Compound, Space group, System, Functional, Remark, Result
AlN, -, "S–C complex (S_N–C_N), charge +1, spin 1/2, about Cs symmetry, nucleus: Al with 3 N at 1.88 to 1.90 Å and 1 C at 1.94 Å, 1.94 Å from the atom with the most spin, mean of 2 alike", r²SCAN on HSE06 geometries, the isotropic part lacks core polarization, isotropic hyperfine parameter a for ²⁷Al -29.3 MHz; ²⁷Al anisotropic hyperfine constant b (A∥ = a + 2b) 0.42 MHz
an extra Ni atom in amorphous SiO2 of low density, -, "charge 0, mean over cells' lowest sites", r²SCAN+rVV10 on r²SCAN geometries, not checked against measurements; the glass is a bond-switching model, solution energy relative to bulk Ni 3.17 eV; solution energy relative to a free nickel atom -1.68 eV
reaction MoCp(CO)2(NO)* + O* → Mo(cyclo[CCHCHCHCH])(CO)2(NO)* + OH* on Mo(321) precovered with 10.8 O per nm², -, cell cross-section 1.67 nm^2, rev-vdW-DF2, this method missed its lab check on clean surfaces' barriers, barrier height from the separately adsorbed reactants 2.75 eV
tetragonal P42/nmc Hf0.5Zr0.5O2 with Ce substituting 12.5% of the cations, -, "Hf14Zr14Ce4O64 SQS supercell, one configuration, matched to the polar phase's (001) plane at -2% biaxial strain, own lowest-energy orientation", r²SCAN+rVV10, not checked against measurements, theoretical VBM–CBM gap (counting any defect levels) 2.57 eV
GaN, -, "Cd–Be complex (Cd_Ga–Be_Ga), ground-state structure at each charge state q", DFT-r2SCAN, the pair may not be bound; not checked against measurements, "minimum eigenvalue of the elastic dipole tensor P(q = -2), electron chemical potential at the VBM (positive for a defect that expands the host) 0.1 eV; median eigenvalue of Pij for q = -2 and EF = Ev (positive = lattice expansion) 1.1 eV; most positive principal value of the elastic dipole tensor for charge state -2, Fermi level pinned at the VBM (positive for an expansive defect) 6.0 eV"
rutile GeO2, P42/mnm, "vacancy–Si complex (Vac_Ge–Si_Ge), charge -3, spin 1/2, about C1 symmetry, nucleus: O with 1 Si at 1.80 Å and 2 Ge at 1.90 to 1.96 Å, 2.32 Å from the atom with the most spin", DD-PBE0 on HSE06 geometries, -, ¹⁷O A_iso -29.0 MHz; ¹⁷O anisotropic hfi parameter (A∥ − a)/2 -20.8 MHz; ¹⁷O nuclear quadrupole coupling e²Qq/h 5.97 MHz; Voronoi atomic spin population ρ 0.114 electrons
4H-SiC, P63mc, "Be on Si's site next to interstitial H, in its lowest form at each charge", DFT-HSE06, not checked against measurements, "ΔE^f (q = 0, hydrostatic, ΔV/V0 = -1.5%) 63 meV; ΔE^f (q = 0, hydrostatic, ΔV/V0 = +1.5%) -66 meV; change in defect formation energy at -2% biaxial strain in the (001) plane for charge state 0 -69 meV; change in defect formation energy at +2% biaxial strain in the (001) plane for charge state 0 -14 meV; formation enthalpy change of the defect in charge state 0 with uniaxial loading along [100] to -1% strain, preferred orientation -47 meV; formation enthalpy change of the defect in charge state 0 with uniaxial loading along [100] to +1% strain, preferred orientation -33 meV"
HfZrO4, Pc, "vacancy–W complex (Vac_Zr–W_Hf), polar orthorhombic phase, Hf and Zr in alternate (001) planes, charge -1, spin 1/2, about C1 symmetry, nucleus: Hf with 7 O at 2.01 to 2.29 Å, 4.18 Å from the atom with the most spin", PBEsol on HSE06 geometries, this charge is never the stable one, Voronoi atomic spin population ρ 0.008 electrons
amorphous GaZnO_x (Ga/Zn = 2/1), -, "O atom (bonded to 1 Ga and 3 Zn; 2.94 Å from the defect) at interstitial H (charge -1; as H on metal; nearest metals Ga at 1.6 Å, Ga at 2.7 Å, Zn at 3.0 Å, Zn at 3.0 Å and Ga at 3.1 Å)", HSE06 on r²SCAN geometries, such values missed their lab check; a learned potential made the glass; usually not the lowest form at this charge, C_Q(¹⁷O) 2.75 MHz
H interstitial in amorphous In-Si-O (In:Si = 5:1), -, "structure 6, 155 atoms per cell, EF = EC, μ = ½E(H2)", DD-PBE0, a learned potential made the glass; not checked against measurements, "site-minimum formation energy, charge +1 -1.17 eV; E_form at the most stable site (q = -1, hydride only for q = -1) 0.29 eV"
the reaction Ir(Me-amd)(CO)2* → Ir(CH3NC(CH3)NCH2)(CO)2* + H* on Ir(111) precovered with 7.4 O per nm², -, "1.61 nm² cell, Me-amd: N,N'-dimethylacetamidinate", harmonic transition-state theory on RPBE//rev-vdW-DF2, "may be too fast, as any rise to the separated fragments isn't counted", "log10(sr) at 300 °C, with sr the reactive sticking coefficient without blocking by the layer -16.0"
aqueous reaction of water with the InSb model cluster In(OH)2(H2O)-SbH2 that breaks the In–Sb bond, -, "hydrolysis in pure water, 3 additional explicit water molecules", ωB97M-V/C-PCM//B3LYP-D4, this method missed its lab check; includes the metal's uptake of water; the metal may hold too few waters, "Gibbs energy of the first transition state relative to the separated reactants (2 In-O bonds form and In-Sb breaks, 25 °C) 94.7 kJ/mol; ΔG(INT) vs. separated reactants, bond cleaved and no new non-water ligand on the metal, 25 °C 85.6 kJ/mol; Gibbs free energy of the second transition state (H transfer) relative to the separated reactants at 25 °C 105.3 kJ/mol; Gibbs free energy of the product complex relative to the separated reactants at 25 °C 52.9 kJ/mol"